amorphous In-Ga-Zn-O (In:Ga:Zn = 1:2:1), O atom (bonded to 2 In and 2 Ga; 3.06 Å from the defect) at interstitial H (charge +1; as a hydroxyl; nearest metals Ga at 2.5 Å, Ga at 2.5 Å, Zn at 2.9 Å, In at 3.0 Å and In at 4.0 Å) by DFT (r2SCAN) (remark: not checked against measurements; a learned potential made the glass; includes a lasting rearrangement of the glass; without the cell's charged background, about 0.2 eV higher per unit of positive charge; with the core hole its sign may differ) => initial-state O 1s binding-energy shift (relative to its element's mean in the defect-free film) 0.18 eV, initial-state O 1s binding-energy shift (relative to the same atom without the defect) 0.07 eV
a-Ga<sub>2</sub>O<sub>3</sub>, O atom (of a hydroxyl; neighbours Ga at 1.88 Å (which has 4 O), Ga at 1.96 Å (5 O); H at 0.982 Å; 0.98 Å from the defect) at interstitial H (charge +1; as a hydroxyl; nearest metals Ga at 2.5 Å, Ga at 2.5 Å, Ga at 2.7 Å, Ga at 2.9 Å and Ga at 3.1 Å) by DFT (r2SCAN) (remark: not checked against measurements; a learned potential made the glass; without the cell's charged background, about 0.2 eV higher per unit of positive charge; with the core hole its sign may differ) => initial-state O 1s binding-energy shift (relative to its element's mean in the defect-free film) 1.01 eV, initial-state O 1s binding-energy shift (relative to the same atom without the defect) 1.54 eV
amorphous InGaO_x (In/Ga = 3/1), O atom (bonded to 2 In and 1 Ga; 2.84 Å from the defect) at an O vacancy holding one H (charge +1; as H on metal; the missing O was bonded to 2 In and 2 Ga; nearest metals Ga at 1.9 Å, In at 2.3 Å, Ga at 2.4 Å, In at 2.5 Å and Ga at 3.4 Å) by DFT (r2SCAN) (remark: not checked against measurements; a learned potential made the glass; the structure isn't a minimum in HSE06; includes a lasting rearrangement of the glass; without the cell's charged background, about 0.2 eV higher per unit of positive charge; with the core hole its sign may differ) => initial-state O 1s binding-energy shift (relative to its element's mean in the defect-free film) 0.00 eV, initial-state O 1s binding-energy shift (relative to the same atom without the defect) 0.10 eV
amorphous InZnO_x (In/Zn = 2/1), O atom (bonded to 3 In and 1 Zn; to 4 In and 1 Zn without the defect; 3.09 Å from the defect) at interstitial H (charge -1; as H on metal; nearest metals In at 2.0 Å, In at 2.1 Å, In at 2.8 Å, In at 3.0 Å and Zn at 3.0 Å) by DFT (r2SCAN) (remark: not checked against measurements; a learned potential made the glass; usually not the lowest form at this charge; includes a lasting rearrangement of the glass; without the cell's charged background, about 0.2 eV higher per unit of positive charge; with the core hole its sign may differ) => initial-state O 1s binding-energy shift (relative to its element's mean in the defect-free film) 0.17 eV, initial-state O 1s binding-energy shift (relative to the same atom without the defect) 0.08 eV
amorphous InZnO_x (In/Zn = 1/5), O atom (neighbours Zn at 1.86 Å (which has 3 O), Zn at 1.95 Å (4 O), Zn at 2.14 Å (4 O), In at 2.17 Å (5 O); 2.46 Å from the defect) at an O vacancy (charge +2; the missing O was bonded to 1 In and 3 Zn; nearest metals Zn at 2.0 Å, Zn at 2.2 Å, Zn at 2.5 Å, In at 2.6 Å and In at 3.3 Å) by DFT (r2SCAN) (remark: not checked against measurements; a learned potential made the glass; without the cell's charged background, about 0.2 eV higher per unit of positive charge; with the core hole its sign may differ) => initial-state O 1s binding-energy shift (relative to its element's mean in the defect-free film) 0.46 eV, initial-state O 1s binding-energy shift (relative to the same atom without the defect) 0.85 eV
amorphous In-Ga-Zn oxide (In:Ga:Zn = 2:3:1), O atom (bonded to 3 Ga; 2.85 Å from the defect) at an O vacancy (charge +2; the missing O was bonded to 2 In and 2 Ga; nearest metals Ga at 2.1 Å, In at 2.3 Å, Ga at 2.4 Å, In at 2.7 Å and Ga at 3.3 Å) by DFT (r2SCAN) (remark: not checked against measurements; a learned potential made the glass; without the cell's charged background, about 0.2 eV higher per unit of positive charge; with the core hole its sign may differ) => initial-state O 1s binding-energy shift (relative to its element's mean in the defect-free film) 0.05 eV, initial-state O 1s binding-energy shift (relative to the same atom without the defect) 0.36 eV
a-In<sub>2</sub>O<sub>3</sub>, O atom (bonded to 4 In; 3.08 Å from the defect) at an O vacancy (charge 0; the missing O was bonded to 4 In; nearest metals In at 2.0 Å, In at 2.1 Å, In at 2.3 Å, In at 2.8 Å and In at 3.4 Å) by DFT (r2SCAN) (remark: not checked against measurements; a learned potential made the glass; the structure isn't a minimum in HSE06; it may ionize in a larger cell; with the core hole its sign may differ) => initial-state O 1s binding-energy shift (relative to its element's mean in the defect-free film) -0.02 eV, initial-state O 1s binding-energy shift (relative to the same atom without the defect) 0.29 eV
amorphous In-Ga-Zn-O (In:Ga:Zn = 3:2:1), O atom (bonded to 2 In and 1 Ga; 2.84 Å from the defect) at an O vacancy holding one H (charge -1; as H on metal; the missing O was bonded to 2 In and 2 Ga; nearest metals Ga at 1.6 Å, Ga at 1.7 Å, In at 2.5 Å, In at 2.9 Å and In at 3.5 Å) by DFT (r2SCAN) (remark: not checked against measurements; a learned potential made the glass; metals trap two of the electrons, and in HSE06 such forms are almost never as stable as charge +1; includes a lasting rearrangement of the glass; without the cell's charged background, about 0.2 eV higher per unit of positive charge; with the core hole its sign may differ) => initial-state O 1s binding-energy shift (relative to its element's mean in the defect-free film) -0.60 eV, initial-state O 1s binding-energy shift (relative to the same atom without the defect) 0.32 eV
amorphous GaZnO_x (Ga/Zn = 1/1), O atom (bonded to 2 Ga and 1 Zn; 2.90 Å from the defect) at an O vacancy holding one H (charge +1; as H on metal; the missing O was bonded to 3 Ga; nearest metals Ga at 1.9 Å, Ga at 2.4 Å, Ga at 2.8 Å, Zn at 2.9 Å and Zn at 3.4 Å) by DFT (r2SCAN) (remark: not checked against measurements; a learned potential made the glass; without the cell's charged background, about 0.2 eV higher per unit of positive charge; with the core hole its sign may differ) => initial-state O 1s binding-energy shift (relative to its element's mean in the defect-free film) -0.15 eV, initial-state O 1s binding-energy shift (relative to the same atom without the defect) -0.24 eV
amorphous In-Ga oxide (In:Ga = 1:1), O atom (bonded to 4 In; 3.26 Å from the defect) at interstitial H (charge -1; as H on metal; nearest metals In at 1.8 Å, In at 2.1 Å, In at 3.1 Å, Ga at 3.3 Å and Ga at 3.3 Å) by DFT (r2SCAN) (remark: not checked against measurements; a learned potential made the glass; usually not the lowest form at this charge; includes a lasting rearrangement of the glass; without the cell's charged background, about 0.2 eV higher per unit of positive charge; with the core hole its sign may differ) => initial-state O 1s binding-energy shift (relative to its element's mean in the defect-free film) 0.13 eV, initial-state O 1s binding-energy shift (relative to the same atom without the defect) -0.03 eV
amorphous InGaO_x (In/Ga = 1/2), O atom (bonded to 2 In and 1 Ga; 2.96 Å from the defect) at an O vacancy (charge +2; the missing O was bonded to 1 In and 2 Ga; nearest metals In at 2.4 Å, Ga at 2.5 Å, Ga at 2.6 Å, Ga at 2.8 Å and Ga at 3.2 Å) by DFT (r2SCAN) (remark: not checked against measurements; a learned potential made the glass; includes a lasting rearrangement of the glass; without the cell's charged background, about 0.2 eV higher per unit of positive charge; with the core hole its sign may differ) => initial-state O 1s binding-energy shift (relative to its element's mean in the defect-free film) -0.14 eV, initial-state O 1s binding-energy shift (relative to the same atom without the defect) 0.18 eV
amorphous In-Ga-Zn oxide (In:Ga:Zn = 3:1:2), O atom (bonded to 1 In, 1 Ga and 1 Zn; to 3 In and 1 Zn without the defect; 3.02 Å from the defect) at an O vacancy holding one H (charge -1; as H on metal; the missing O was bonded to 1 In and 3 Zn; nearest metals Zn at 1.7 Å, Zn at 1.9 Å, In at 2.0 Å, Zn at 2.1 Å and Zn at 3.3 Å) by DFT (r2SCAN) (remark: not checked against measurements; a learned potential made the glass; it may ionize in a larger cell; metals trap two of the electrons, and in HSE06 such forms are almost never as stable as charge +1; without the cell's charged background, about 0.2 eV higher per unit of positive charge; with the core hole its sign may differ) => initial-state O 1s binding-energy shift (relative to its element's mean in the defect-free film) -0.50 eV, initial-state O 1s binding-energy shift (relative to the same atom without the defect) -0.20 eV
amorphous In-Zn oxide (In:Zn = 1:3), O atom (neighbours Zn at 2.00 Å (which has 3 O), Zn at 2.04 Å (4 O), In at 2.12 Å (5 O), In at 2.17 Å (6 O); 2.07 Å from the defect) at an O vacancy holding one H (charge +1; as H on metal; the missing O was bonded to 3 In and 1 Zn; nearest metals In at 2.0 Å, In at 2.3 Å, Zn at 2.6 Å, In at 2.7 Å and In at 3.6 Å) by DFT (r2SCAN) (remark: not checked against measurements; a learned potential made the glass; without the cell's charged background, about 0.2 eV higher per unit of positive charge; with the core hole its sign may differ) => initial-state O 1s binding-energy shift (relative to its element's mean in the defect-free film) 0.27 eV, initial-state O 1s binding-energy shift (relative to the same atom without the defect) 0.52 eV
amorphous In-Ga-Zn oxide (In:Ga:Zn = 2:1:3), O atom (bonded to 2 In and 1 Zn; 2.99 Å from the defect) at an O vacancy holding one H (charge -1; as H on metal; the missing O was bonded to 3 In; nearest metals In at 2.1 Å, In at 2.6 Å, In at 2.6 Å, Ga at 2.6 Å and Ga at 3.1 Å) by DFT (r2SCAN) (remark: not checked against measurements; a learned potential made the glass; the structure isn't a minimum in HSE06; it may ionize in a larger cell; metals trap two of the electrons, and in HSE06 such forms are almost never as stable as charge +1; without the cell's charged background, about 0.2 eV higher per unit of positive charge; with the core hole its sign may differ) => initial-state O 1s binding-energy shift (relative to its element's mean in the defect-free film) -0.75 eV, initial-state O 1s binding-energy shift (relative to the same atom without the defect) -0.24 eV
amorphous InZnO_x (In/Zn = 1/1), O atom (bonded to 3 In and 1 Zn; 3.13 Å from the defect) at an O vacancy (charge 0; the missing O was bonded to 3 In and 1 Zn; nearest metals Zn at 1.6 Å, In at 2.0 Å, In at 2.0 Å, In at 2.9 Å and In at 3.1 Å) by DFT (r2SCAN) (remark: not checked against measurements; a learned potential made the glass; with the core hole its sign may differ) => initial-state O 1s binding-energy shift (relative to its element's mean in the defect-free film) 0.24 eV, initial-state O 1s binding-energy shift (relative to the same atom without the defect) -0.01 eV
amorphous InGaZnO<sub>4</sub> quenched at 3 K/ps, O atom (bonded to 2 Ga and 1 Zn; 2.90 Å from the defect) at an O vacancy (charge +2; the missing O was bonded to 1 Ga and 2 Zn; nearest metals Zn at 2.2 Å, Ga at 2.7 Å, Zn at 2.8 Å, Zn at 3.0 Å and Ga at 3.5 Å) by DFT (r2SCAN) (remark: not checked against measurements; a learned potential made the glass; includes a lasting rearrangement of the glass; without the cell's charged background, about 0.2 eV higher per unit of positive charge; with the core hole its sign may differ) => initial-state O 1s binding-energy shift (relative to its element's mean in the defect-free film) 0.85 eV, initial-state O 1s binding-energy shift (relative to the same atom without the defect) 0.74 eV
amorphous InZnO_x (In/Zn = 5/1), O atom (bonded to 2 In and 2 Zn; 3.15 Å from the defect) at interstitial H (charge +1; as a hydroxyl; nearest metals Zn at 2.4 Å, In at 2.6 Å, Zn at 2.7 Å, In at 2.7 Å and In at 2.8 Å) by DFT (r2SCAN) (remark: not checked against measurements; a learned potential made the glass; without the cell's charged background, about 0.2 eV higher per unit of positive charge; with the core hole its sign may differ) => initial-state O 1s binding-energy shift (relative to its element's mean in the defect-free film) -0.07 eV, initial-state O 1s binding-energy shift (relative to the same atom without the defect) 0.26 eV
amorphous In-Ga-Zn-O (In:Ga:Zn = 1:1:2), O atom (bonded to 2 In and 1 Ga; 2.57 Å from the defect) at an O vacancy holding one H (charge -1; as H on metal; the missing O was bonded to 1 In, 1 Ga and 2 Zn; nearest metals In at 1.7 Å, Zn at 2.1 Å, Zn at 2.2 Å, Ga at 2.6 Å and Ga at 3.5 Å) by DFT (r2SCAN) (remark: not checked against measurements; a learned potential made the glass; metals trap two of the electrons, and in HSE06 such forms are almost never as stable as charge +1; without the cell's charged background, about 0.2 eV higher per unit of positive charge; with the core hole its sign may differ) => initial-state O 1s binding-energy shift (relative to its element's mean in the defect-free film) -0.20 eV, initial-state O 1s binding-energy shift (relative to the same atom without the defect) -0.29 eV
amorphous In-Ga-Zn-O (In:Ga:Zn = 5:1:6), O atom (bonded to 2 In and 1 Zn; 3.00 Å from the defect) at interstitial H (charge -1; as a hydroxyl; nearest metals Zn at 2.6 Å, In at 2.7 Å, Ga at 2.8 Å, Zn at 2.8 Å and In at 2.8 Å) by DFT (r2SCAN) (remark: not checked against measurements; a learned potential made the glass; it may ionize in a larger cell; metals trap two of the electrons, and in HSE06 such forms are almost never as stable as charge +1; without the cell's charged background, about 0.2 eV higher per unit of positive charge; with the core hole its sign may differ) => initial-state O 1s binding-energy shift (relative to its element's mean in the defect-free film) -0.30 eV, initial-state O 1s binding-energy shift (relative to the same atom without the defect) -0.02 eV
amorphous In-Ga-Zn-O (In:Ga:Zn = 1:3:6), O atom (neighbours Ga at 1.90 Å (which has 4 O), Zn at 1.97 Å (4 O), Zn at 2.03 Å (3 O), In at 2.17 Å (5 O); 2.61 Å from the defect) at an O vacancy (charge 0; the missing O was bonded to 1 Ga and 3 Zn; nearest metals Ga at 1.6 Å, Zn at 1.7 Å, Zn at 1.8 Å, Zn at 2.7 Å and Zn at 3.0 Å) by DFT (r2SCAN) (remark: not checked against measurements; a learned potential made the glass; with the core hole its sign may differ) => initial-state O 1s binding-energy shift (relative to its element's mean in the defect-free film) 0.91 eV, initial-state O 1s binding-energy shift (relative to the same atom without the defect) 0.22 eV
amorphous GaZnO_x (Ga/Zn = 1/2), O atom (neighbours Ga at 1.80 Å (which has 4 O), Zn at 1.88 Å (4 O), Zn at 2.03 Å (5 O); 2.35 Å from the defect) at interstitial H (charge -1; as H on metal; nearest metals Ga at 1.6 Å, Zn at 1.7 Å, Zn at 2.8 Å, Ga at 3.1 Å and Zn at 3.4 Å) by DFT (r2SCAN) (remark: not checked against measurements; a learned potential made the glass; usually not the lowest form at this charge; includes a lasting rearrangement of the glass; without the cell's charged background, about 0.2 eV higher per unit of positive charge; with the core hole its sign may differ) => initial-state O 1s binding-energy shift (relative to its element's mean in the defect-free film) -0.59 eV, initial-state O 1s binding-energy shift (relative to the same atom without the defect) -0.84 eV
amorphous GaZnO_x (Ga/Zn = 1/5), O atom (bonded to 1 Ga and 3 Zn; 2.86 Å from the defect) at an O vacancy holding one H (charge +1; as H on metal; the missing O was bonded to 1 Ga and 2 Zn; nearest metals Zn at 1.7 Å, Zn at 1.9 Å, Ga at 2.4 Å, Zn at 2.8 Å and Zn at 2.8 Å) by DFT (r2SCAN) (remark: not checked against measurements; a learned potential made the glass; without the cell's charged background, about 0.2 eV higher per unit of positive charge; with the core hole its sign may differ) => initial-state O 1s binding-energy shift (relative to its element's mean in the defect-free film) 0.58 eV, initial-state O 1s binding-energy shift (relative to the same atom without the defect) 0.01 eV
amorphous In-Ga-Zn-O (In:Ga:Zn = 1:3:2), O atom (bonded to 2 In and 2 Zn; 3.82 Å from the defect) at interstitial H (charge +1; as a hydroxyl; nearest metals Ga at 2.4 Å, Ga at 2.5 Å, Ga at 2.5 Å, Zn at 2.6 Å and In at 3.1 Å) by DFT (r2SCAN) (remark: not checked against measurements; a learned potential made the glass; without the cell's charged background, about 0.2 eV higher per unit of positive charge; with the core hole its sign may differ) => initial-state O 1s binding-energy shift (relative to its element's mean in the defect-free film) -0.21 eV, initial-state O 1s binding-energy shift (relative to the same atom without the defect) 0.31 eV
amorphous In-Ga-Zn oxide (In:Ga:Zn = 1:4:1), O atom (bonded to 3 Ga; 3.35 Å from the defect) at interstitial H (charge -1; as H on metal; nearest metals Ga at 1.6 Å, Ga at 1.8 Å, Zn at 2.8 Å, Ga at 3.1 Å and In at 3.2 Å) by DFT (r2SCAN) (remark: not checked against measurements; a learned potential made the glass; usually not the lowest form at this charge; without the cell's charged background, about 0.2 eV higher per unit of positive charge; with the core hole its sign may differ) => initial-state O 1s binding-energy shift (relative to its element's mean in the defect-free film) 0.39 eV, initial-state O 1s binding-energy shift (relative to the same atom without the defect) -0.50 eV